amorphous InGaZnO_x (In/Ga/Zn molar ratio 3/1/2), O atom (bonded to 2 In and 1 Ga; 3.80 Å from the defect) at an O vacancy with one H 4.0 Å away (charge -1; as H on metal; the missing O was bonded to 2 In and 2 Zn; the metals nearest to the vacant site are In at 1.3 Å, In at 1.7 Å, In at 2.8 Å, Zn at 3.8 Å and Ga at 3.8 Å) / r2SCAN meta-GGA (remark: such values missed their lab check; a learned potential made the glass; metals trap two of the electrons, and in HSE06 such forms are almost never as stable as charge +1) / oxygen-17 quadrupolar coupling C_Q 4.77 MHz / η$_Q$ 0.41
indium gallium oxide (amorphous, 2 In per 1 Ga), O atom (bonded to 4 In; 2.93 Å from the defect) at interstitial H (charge +1; as a hydroxyl; nearest metals In at 2.6 Å, Ga at 2.6 Å, In at 2.7 Å, In at 2.8 Å and In at 3.5 Å) / LAK on r2SCAN geometries (remark: such values missed their lab check; a learned potential made the glass) / oxygen-17 quadrupolar coupling C_Q -1.83 MHz
gallium zinc oxide (amorphous, 1 Ga per 1 Zn), O atom (bonded to 2 Ga and 2 Zn; 3.10 Å from the defect) at an O vacancy (charge +2; the missing O was bonded to 1 Ga and 2 Zn; nearest metals Zn at 1.9 Å, Ga at 2.4 Å, Zn at 2.4 Å, Ga at 2.7 Å and Zn at 2.8 Å) / HSE06 on r2SCAN geometries (remark: such values missed their lab check; a learned potential made the glass) / oxygen-17 quadrupolar coupling C_Q -2.30 MHz
indium zinc oxide (amorphous, 5 In per 1 Zn), O atom (bonded to 4 In; to 3 In without the defect; 2.74 Å from the defect) at interstitial H (charge -1; as H on metal; nearest metals In at 1.8 Å, Zn at 1.9 Å, In at 2.8 Å, Zn at 2.9 Å and In at 2.9 Å) / LAK on r2SCAN geometries (remark: such values missed their lab check; a learned potential made the glass; usually not the lowest form at this charge) / oxygen-17 quadrupolar coupling C_Q 1.13 MHz
amorphous InGaZnO_x (In/Ga/Zn molar ratio 3/2/1), O atom (bonded to 3 In and 1 Ga; 2.72 Å from the defect) at an O vacancy holding two H (charge +2; as one H on metal and a hydroxyl; the missing O was bonded to 2 In and 1 Ga; nearest metals In at 2.0 Å, In at 2.1 Å, Ga at 2.8 Å, Ga at 3.0 Å and Ga at 3.4 Å) / r2SCAN meta-GGA (remark: such values missed their lab check; a learned potential made the glass; the sign means little, as η is near 1) / oxygen-17 quadrupolar coupling C_Q 1.22 MHz / η$_Q$ 0.90
indium zinc oxide (amorphous, 1 In per 3 Zn), O atom (bonded to 4 Zn; 2.34 Å from the defect) at an O vacancy holding two H (charge +2; as one H on metal and a hydroxyl; the missing O was bonded to 1 In and 3 Zn; nearest metals In at 1.9 Å, Zn at 2.2 Å, Zn at 2.2 Å, Zn at 2.3 Å and In at 3.3 Å) / HSE06 on r2SCAN geometries (remark: such values missed their lab check; a learned potential made the glass) / oxygen-17 quadrupolar coupling C_Q -2.10 MHz
amorphous In-Ga-Zn oxide (In:Ga:Zn = 5:1:3), O atom (bonded to 3 In and 1 Zn at 2.04 to 2.26 Å), defect-free, quenched sample 5 / r2SCAN with semicore states (remark: such values missed their lab check; a learned potential made the glass) / oxygen-17 quadrupolar coupling C_Q 1.58 MHz
amorphous InGaZnO_x (In/Ga/Zn molar ratio 2/1/3), O atom (bonded to 2 In and 1 Ga; 3.24 Å from the defect) at an O vacancy with one H 3.6 Å away (charge -1; as H on metal; the missing O was bonded to 1 In, 2 Ga and 1 Zn; the metals nearest to the vacant site are Ga at 1.3 Å, In at 1.7 Å, Zn at 2.7 Å, Ga at 3.1 Å and Zn at 3.3 Å) / HSE06 on r2SCAN geometries (remark: such values missed their lab check; a learned potential made the glass; metals trap two of the electrons, and in HSE06 such forms are almost never as stable as charge +1) / oxygen-17 quadrupolar coupling C_Q 4.72 MHz
amorphous In-Ga-Zn oxide (In:Ga:Zn = 3:1:1), O atom (bonded to 2 In and 2 Ga; to 2 In and 1 Ga without the defect; 2.86 Å from the defect) at interstitial H (charge -1; as H on metal; nearest metals Zn at 1.6 Å, In at 1.9 Å, In at 3.0 Å, In at 3.4 Å and In at 3.5 Å) / LAK on r2SCAN geometries (remark: such values missed their lab check; a learned potential made the glass; usually not the lowest form at this charge) / oxygen-17 quadrupolar coupling C_Q 3.01 MHz
amorphous InGaZnO_x (In/Ga/Zn molar ratio 2/3/1), O atom (bonded to 3 Ga at 1.80 to 1.95 Å), pristine structure from quench run 5 / r2SCAN with semicore states (remark: such values missed their lab check; a learned potential made the glass) / oxygen-17 quadrupolar coupling C_Q 4.99 MHz
amorphous InGaZnO_x (In/Ga/Zn molar ratio 1/1/4), O atom (bonded to 1 Ga and 3 Zn; to 1 Ga and 2 Zn without the defect; 2.69 Å from the defect) at interstitial H (charge -1; as H on metal; nearest metals Zn at 1.9 Å, In at 1.9 Å, Zn at 2.2 Å, Zn at 2.5 Å and Zn at 3.2 Å) / HSE06 on r2SCAN geometries (remark: such values missed their lab check; a learned potential made the glass; usually not the lowest form at this charge; includes a lasting rearrangement of the glass) / oxygen-17 quadrupolar coupling C_Q 3.87 MHz
amorphous InGaZnO_x (In/Ga/Zn molar ratio 5/1/6), O atom (bonded to 4 In; 3.36 Å from the defect) at an O vacancy (charge +2; the missing O was bonded to 1 In and 3 Zn; nearest metals Zn at 2.2 Å, In at 2.3 Å, Zn at 2.3 Å, Zn at 2.9 Å and Zn at 3.7 Å) / r2SCAN meta-GGA (remark: such values missed their lab check; a learned potential made the glass; includes a lasting rearrangement of the glass) / oxygen-17 quadrupolar coupling C_Q -1.68 MHz / η$_Q$ 0.59